Calculated properties

With rev-vdW-DF2, we obtain for Rh(PF3) adsorbed on silicon-terminated RhSi(011) with the MnP structure (lattice axes b < a < c) and a precoverage of 15.2 Si per nm² (periodic surface cell of 1.58 square nanometres) a shortest interfacial Rh–Si bond, adsorbate Rh to surface Si of 2.32 Å, a rhodium–phosphorus bond length in the adsorbate of 2.22 Å and a maximum F–P bond distance in the adsorbate of 1.59 Å.